Computed values

Mg6SeTe5 (space group P3m1), [1-100]–[0001] shear strain: +1.8% by HSEsol → theoretical lowest direct band-gap energy E_dir 2.713 eV
ClHLi2O (space group Pnma) by LAK → average volume per atom 14.5 Å3/atom
CoMn (space group P4/mmm), -3% (110) biaxial strain by GGA-PBEsol → total magnetic moment per atom 0.40 μB per atom
SnGe2O6 (space group C222) by GGA-PBEsol → density ρ 3.627 g/cm³, mean nearest-neighbour (NN) spacing 1.760 Å, lattice parameter a 5.493 Å, cell length b 9.797 Å, lattice parameter c 6.125 Å, mean distance between the germanium site and the 4 closest atoms 1.739 Å